Computed values

At the WC level, a N atom occupying an O lattice site in Ca4AsBiO [I4mm] (1 in 5) (remark: doubtful: it includes the strain energy of another functional's geometry) shows a substitution energy of 4.2 eV. According to PET-OMAD-S (machine-learned potential), Cd substituting for Ca in SrCaSi4 [P-3m1] (1 in 4) has a substitution energy of 2.3 eV. According to rev-vdW-DF2, LaPtSiGe [Amm2] (remark: doubtful: it includes the strain energy of another functional's geometry) has a ΔE_f of -1.0 eV per atom. At the HSE06 level, the (010) surface of YIrGe [Pnma] (8.5 Å film) shows a theoretical band gap of 0.0 eV. At the PBEsol+DMFT level, a S atom occupying a N lattice site in epsilon-Co3N (1 in 6) shows a largest screened d-shell local moment in the paramagnetic phase of 0.600 μB and a largest instantaneous d-shell moment m_inst of 1.583 μB. According to PBEsol+DMFT, La4Ni3Sb8 [P-4m2] has a largest screened d-shell local moment in the paramagnetic phase of 0.079 μB and a largest instantaneous d-shell moment m_inst of 0.989 μB. At the r2SCAN level, Zn3As2O8 [P-1] shows a crystallographic density D_x of 4.966 g/cm^3, an avg. NN distance r_NN of 1.759 Å, an a-axis lattice constant of 5.168 Å, a lattice parameter b of 5.257 Å, a lattice constant c of 6.682 Å and an As–neighbour distance averaged over the 4 closest atoms of 1.703 Å. In the lab, Zn3As2O8 (phase not stated) shows a density of 4.913 g/cm³ (288 K). At the HSEsol level, A15 Mo3Al [Pm-3n] shows a mean density of states in a window of roughly ±0.4 eV centred on E_F of 0.354 states/eV per atom. According to HISS+SOC, a (100)-oriented surface of Nb3N [Pnma] (8.2 Å film) has a theoretical band gap of 0.0 eV. At the r2SCAN level, RuIr3 [Pm-3m] shows a mean density of states in a window of roughly ±0.2 eV centred on E_F of 0.904 states/eV per atom and an average v_F of 6.877 10⁵ m/s. At the HSE06 level, a (010) slab of CaInBr3 (about 14 Å thick) shows an electron affinity χ of 2.6 eV. At the HSE06 level, the (110) surface of Ta8V [I4/mmm] (13.8 Å film) (remark: doubtful: it includes the strain energy of another functional's geometry) shows a γ_surf of 2.5 J/m^2.